DFT results

[optB86b-vdW] bilayer of α-In2Se3 (fourfold side up) on α-In2Se3 (fourfold side down) in AbBcA AcBbA stacking, anion positions in capital letters, lowest atomic plane first (remark: not checked against measurements; a layer's own planes slip at some shifts, so it may keep its form only by symmetry; sensitive to the choice of valence shells): relative stacking energy (AbBcA BaCcB set to zero) = 112.10 meV per unit cell, vertical distance between the nearest atomic planes of adjacent layers = 3.777 Å
[transition-state theory on rev-vdW-DF2//r²SCAN+rVV10] clean Si(001)-(2×1), reaction PH3(g) → PH2* + H* (dissociative adsorption; PH2 goes to the Si atom and H to the Ge atom) at the two atoms of one dimer (bare Si and bare Ge), lateral cell area of 2.36 nm² (remark: r2SCAN+rVV10 missed its lab check on barriers): log10(rate/s⁻¹) per free site from the gas at 1 Torr, 400 °C = 4.2, log10(rate/s⁻¹) per free site from the gas at 1 Torr, 600 °C = 3.7, log10(rate/s⁻¹) per free site from the gas at 1 Torr, 800 °C = 3.5, log10(rate/s⁻¹) per free site from the gas at 1 Torr, 1000 °C = 3.4, log10 of the surface reaction rate constant in s⁻¹, starting from the adsorbed state, at 400 °C = 6.5, log10 of the surface reaction rate constant in s⁻¹, starting from the adsorbed state, at 600 °C = 7.9
[r²SCAN + transition-state theory with r²SCAN vibrations] AlZr (#63), Zr-rich by 0.2 at.% (remark: this method missed its lab check on diffusion in compounds; a lower path may exist): local Arrhenius slope at 300 °C, as an activation energy, of the net-transport (not tracer) diffusivity of Zr in the b direction = 3.55 eV, log10 of the mass-transport (non-tracer) diffusion coefficient of Zr along the b axis in cm²/s at 100 °C = -52.1, log10 of the mass-transport (non-tracer) diffusion coefficient of Zr along the b axis in cm²/s at 300 °C = -35.3, log10 of the mass-transport (non-tracer) diffusion coefficient of Zr along the b axis in cm²/s at 400 °C = -30.7, D_0 of Zr for net transport (not tracer), ∥ b = 8e-05 cm²/s, activation volume ΔV* of the net-transport diffusion coefficient of Zr along b (not the tracer coefficient) = 0.48 atomic volumes
[HSE06 ΔSCF on r²SCAN+rVV10 geometries] a-Al2O3 with OH coverage of 7.2 nm⁻², C atom (bonded to 3 H and Si) of intact adsorbed SiMeCl3, surface coverage 0.90 nm⁻² (remark: its lab check passed, but had no case like this; one small patch, and a learned potential made the glass; the surface is metastable, as it has a lower form; at best metastable, as a reacted form is lower; a bond of the surface opens): binding energy E_b of the carbon 1s level with respect to the vacuum level of the surface without adsorbates (calibrated to one measured line) = 289.15 eV